First-principles data

1. orthorhombic Mo₂CoB₂ (No. 71), +0.5% equibiaxial strain in (001): r2SCAN meta-GGA (remark: without LO-TO splitting) top optical phonon 624 cm⁻¹
2. rhombohedral BaPdInGa (No. 160): WC energy of formation -0.58 eV per atom
3. tetragonal Ta₅Ru₃ (No. 123): MACE-MPA-0 (machine-learned potential) (remark: without LO-TO splitting) top optical phonon 178 cm⁻¹
4. monoclinic zirconium trisulfide (ZrS₃) (No. 11), +2% strain applied along the [100] axis: r2SCAN+D3(BJ) (remark: without LO-TO splitting) top optical phonon 542 cm⁻¹ [experimental value: unstrained ZrS3 (ZrSe3 type, P21/m): highest zone-centre phonon 530 cm⁻¹ (Ag mode, S-S pair stretch, Raman)]
5. tetragonal Cu₂AgZn (No. 99): PET-MAD-S 1.6 (machine-learned potential) lowest optical phonon at the zone centre (negative if imaginary) 95.48 cm⁻¹
6. orthorhombic FrK₃I₄ (No. 65): DD-RSH-CAM calculated band gap 6.31 eV
7. Cd3Hg3Se5Te (P3m1), -1.5% biaxial strain in the (10-10) plane: Stillinger-Weber (force field) energy relative to the unstrained cell 3.616 meV/atom, mean in-plane stress, positive in tension -1.352 GPa
8. trigonal Mg₃HgZn₄Te₈ (No. 156): r2SCAN+rVV10 (remark: doubtful: it includes the strain energy of another functional's geometry) energy of formation -0.64 eV per atom
9. AuInSn (P63mc): r2SCAN meta-GGA density of states within about 0.2 eV of the Fermi level 0.418 states/eV per atom, Drude plasma energy (mean over directions) 7.058 eV, Drude plasma energy (in the basal plane) 7.335 eV, Drude plasma energy (along c) 6.468 eV, resistivity times mean free path, ρλ (mean over directions) 10.32 10⁻¹⁶ Ω m², resistivity times mean free path, ρλ (in the basal plane) 9.847 10⁻¹⁶ Ω m²
10. rhombohedral HgHfCl₆ (No. 148), uniaxial ε_[0001] = +4.5%, ε_⊥ = 0: r2SCAN meta-GGA mean distance to the nearest neighbour 2.498 Å, shortest distance from Cl to its first shell of neighbours 2.467 Å, longest distance from Cl to its first shell of neighbours 2.714 Å
11. cubic ZrRhP (No. 216): r2SCAN meta-GGA static permittivity 20.7
12. MoPt2-type VPt₂ (No. 71): HSE06 hybrid DFT calculated band gap 0.00 eV
13. rhombohedral Ti₂AlN (No. 166): BEEF-vdW density of states within about 0.2 eV of the Fermi level 0.466 states/eV per atom, mean Fermi velocity 3.204 10⁵ m/s, Drude plasma energy (mean over directions) 3.528 eV, Drude plasma energy (in the basal plane) 3.513 eV, Drude plasma energy (along c) 3.557 eV, resistivity times mean free path, ρλ (mean over directions) 15.78 10⁻¹⁶ Ω m²
14. monoclinic CoNi₃Pd₂ (No. 10): EAM (force field) (remark: without LO-TO splitting) top optical phonon 277 cm⁻¹
15. monoclinic ZrTiSe₂S₂ (No. 10): SCAN+rVV10 volume 22.4 Å³ per atom
16. monoclinic Sr₂Pb₂Ge₂Sb₃As (No. 8): HLE16 mean electron mass 0.16 electron masses
17. In4Al2N3Sb3 (P3m1): r2SCAN meta-GGA volume 22.5 Å³ per atom
18. ScGa2Zr3N6 (C2/m): r2SCAN meta-GGA energy of formation -1.27 eV per atom
19. trigonal Al₃PAs₂ (No. 156): GGA-PBEsol bulk modulus 77 GPa
20. SrBaSi (P42/mmc): GGA-PBEsol lowest optical phonon at the zone centre (negative if imaginary) 35.08 cm⁻¹
21. cubic LiScRhSb (No. 216): r2SCAN meta-GGA volume 16.5 Å³ per atom
22. tetragonal BaZn₃Ga (No. 107): WC density of states within about 0.2 eV of the Fermi level 0.558 states/eV per atom
23. tetragonal Ga₂S₂Te (No. 109), uniaxial ε_[100] = +3%, ε_⊥ = 0: WC energy relative to the unstrained cell 3.538 meV/atom, uniaxial stress, positive in tension 1.628 GPa
24. CsMg2Cd2P3 (P4mm): HSE06 hybrid DFT calculated smallest direct gap 2.021 eV
25. LaHf2Cd3In6 (C2/m): GGA-PBEsol elastic Debye temperature 248.9 K
26. tellurobismuthite (bismuth telluride), uniaxial ε_[11-20] = +3%, ε_⊥ = 0: rev-vdW-DF2 energy relative to the unstrained cell 6.390 meV/atom, uniaxial stress, positive in tension 1.835 GPa
27. trigonal MgTlAsCl₆ (No. 149): GGA-PBEsol calculated band gap 2.96 eV
28. Ca2ZnO2ClBr (I4mm): r2SCAN meta-GGA hole mass (harmonic mean over directions) 0.714 m_e
29. tetragonal Pt₂CoAl₃ (No. 123): HSE06 hybrid DFT elastic constant C33 274.7 GPa, elastic constant C44 81.15 GPa, Poisson's ratio (Hill average) 0.318, longitudinal speed of sound in a polycrystal 5.337 km/s, transverse speed of sound in a polycrystal 2.758 km/s, elastic Debye temperature 388.3 K
30. tetragonal IrNiSi₄ (No. 123): HSE06 hybrid DFT bulk modulus 186 GPa
31. hexagonal SrIrAs (No. 194): HSE12s volume 23.1 Å³ per atom
32. CuRh2Pt (I-4m2): GGA-PBEsol resistivity times mean free path, ρλ (mean over directions) 9.866 10⁻¹⁶ Ω m², resistivity times mean free path, ρλ (in the basal plane) 8.288 10⁻¹⁶ Ω m², resistivity times mean free path, ρλ (along c) 15.93 10⁻¹⁶ Ω m², Poisson's ratio (Hill average) 0.313, longitudinal speed of sound in a polycrystal 5.342 km/s, transverse speed of sound in a polycrystal 2.787 km/s